With HSE06 on r2SCAN geometries, we obtain for an O atom (neighbours Ga at 1.83 Å (which has 4 O), Ga at 1.86 Å (4 O), Ga at 1.93 Å (4 O); 2.45 Å from the defect) at interstitial H (charge -1; as H on metal; nearest metals Ga at 1.7 Å, Ga at 1.8 Å, Ga at 2.7 Å, Ga at 3.2 Å and Ga at 3.2 Å) in non-crystalline In-Ga oxide of metal composition In:Ga = 1:5 (remark: such values missed their lab check; a learned potential made the glass; usually not the lowest form at this charge) a ¹⁷O quadrupolar coupling constant C_Q of 5.74 MHz and an electric-field-gradient (EFG) asymmetry η of 0.68.
With r²SCAN, we obtain for an O atom (bonded to 3 In; 3.35 Å from the defect) at an O vacancy holding one H (charge +1; as H on metal; the missing O was bonded to 2 In and 2 Zn; nearest metals Zn at 1.9 Å, In at 2.2 Å, In at 2.3 Å, Zn at 2.7 Å and In at 3.8 Å) in non-crystalline In-Zn oxide of metal composition In:Zn = 5:1 (remark: such values missed their lab check; a learned potential made the glass) a ¹⁷O quadrupolar coupling constant C_Q of 5.20 MHz and an electric-field-gradient (EFG) asymmetry η of 0.62.
With HSE06 on r2SCAN geometries, we obtain for an O atom (bonded to 3 Ga and 1 Zn; 2.88 Å from the defect) at interstitial H (charge -1; as H on metal; nearest metals Ga at 1.6 Å, Ga at 2.1 Å, In at 3.1 Å, Ga at 3.3 Å and Ga at 3.4 Å) in amorphous phase of In-Ga-Zn-O with 1:4:1 cation stoichiometry (remark: such values missed their lab check; a learned potential made the glass; usually not the lowest form at this charge; includes a lasting rearrangement of the glass) a ¹⁷O quadrupolar coupling constant C_Q of 2.95 MHz.
With r²SCAN, we obtain for an O atom (bonded to 2 Ga and 1 Zn; 3.75 Å from the defect) at interstitial H (charge +1; as a hydroxyl; nearest metals Ga at 2.4 Å, Zn at 2.5 Å, Ga at 2.6 Å, Ga at 3.0 Å and Ga at 3.1 Å) in amorphous Ga-Zn oxide (Ga:Zn = 2:1) (remark: such values missed their lab check; a learned potential made the glass) a ¹⁷O quadrupolar coupling constant C_Q of 5.23 MHz and an electric-field-gradient (EFG) asymmetry η of 0.34.
With r²SCAN, we obtain for an O atom (bonded to 3 In and 1 Ga; 3.72 Å from the defect) at interstitial H (charge +1; as a hydroxyl; nearest metals In at 2.5 Å, In at 2.5 Å, In at 2.8 Å, In at 3.0 Å and In at 3.1 Å) in amorphous In-Ga oxide (In:Ga = 2:1) (remark: such values missed their lab check; a learned potential made the glass) a ¹⁷O quadrupolar coupling constant C_Q of -2.22 MHz and an electric-field-gradient (EFG) asymmetry η of 0.65.
With HSE06 on r2SCAN geometries, we obtain for an O atom (bonded to 2 In, 1 Ga and 1 Zn; 2.76 Å from the defect) at an O vacancy (charge +2; the missing O was bonded to 1 In, 1 Ga and 1 Zn; nearest metals Ga at 2.2 Å, In at 2.5 Å, Zn at 2.6 Å, In at 3.1 Å and Ga at 3.5 Å) in amorphous phase of In-Ga-Zn-O with 3:2:1 cation stoichiometry (remark: such values missed their lab check; a learned potential made the glass) a ¹⁷O quadrupolar coupling constant C_Q of 2.01 MHz.
With HSE06 on r2SCAN geometries, we obtain for an O atom (bonded to 2 Ga and 1 Zn; 3.08 Å from the defect) at interstitial H (charge -1; as H on metal; nearest metals In at 1.7 Å, Zn at 2.7 Å, Zn at 2.9 Å, Ga at 3.3 Å and Ga at 3.8 Å) in amorphous phase of In-Ga-Zn-O with 2:3:1 cation stoichiometry (remark: such values missed their lab check; a learned potential made the glass; usually not the lowest form at this charge; includes a lasting rearrangement of the glass) a ¹⁷O quadrupolar coupling constant C_Q of 5.67 MHz.
Calculations on an O atom (of a hydroxyl; neighbours Ga at 1.90 Å (which has 4 O), Ga at 1.95 Å (5 O); H at 0.967 Å; 0.97 Å from the defect) at interstitial H (charge +1; as a hydroxyl; nearest metals Ga at 2.4 Å, Ga at 2.5 Å, Zn at 2.9 Å, In at 3.1 Å and Ga at 3.2 Å) in amorphous phase of In-Ga-Zn-O with 1:2:1 cation stoichiometry with HSE06 on r2SCAN geometries (remark: such values missed their lab check; a learned potential made the glass; the sign means little, as η is near 1) yield a ¹⁷O quadrupolar coupling constant C_Q of 7.45 MHz and an electric-field-gradient (EFG) asymmetry η of 0.90.